Simulation summary

HSE06 gives ScNi4Cu in F-43m a volume of 12.3 Å³/atom.